Computed values

According to r²SCAN, the La-Zn-Sn compound La3Zn3Sn2 in Cmcm, #63 has a La 5d partial density of states at the Fermi level per eV per La atom of 1.14, a La 4f partial density of states at the Fermi level per eV per La atom of 0.062, a Zn 3d partial density of states at the Fermi level per eV per Zn atom of 0.010, a Sn 5s partial density of states at the Fermi level per eV per Sn atom of 0.010 and a Sn 5p partial density of states at the Fermi level per eV per Sn atom of 0.14.